Computed values

formula; case; theory; remark; product bond length r(H–O) for the newly formed bond [Å]; product bond length r(H–Si) for the newly formed bond [Å]
bare α-quartz SiO2(0001), closed by siloxane bridges; reaction H2 → H* + H* (dissociative adsorption), 1.44 nm² cell; r2SCAN+rVV10; "another bond may react more easily; may be largely strain"; 0.96; 1.45